Simulation summary

We ran rVV10 on a neutral native carbon interstitial (C_i) in CuN3C3H4Cl in P-1 (24 atoms per supercell) and found that its theoretical largest Eg near the Fermi energy is 1.438 eV and its theoretical electronic gap between occupied and empty levels is 0.588 eV.
When a neutral native yttrium interstitial (Y_i) in La2Y2O in P4/mmm (30 atoms per supercell) is calculated with PBEsol, the density of states N(E) averaged over approximately EF ± 0.4 eV is 0.967 states/eV per atom.
When ZrIr2Pt in P4/mmm is calculated with HSE06, the density of states N(E) averaged over approximately EF ± 0.4 eV is 0.351 states/eV per atom.
We ran AM05 on Ca2RhPdSn4 in Amm2 and found that its density of states N(E) averaged over approximately EF ± 0.4 eV is 0.378 states/eV per atom.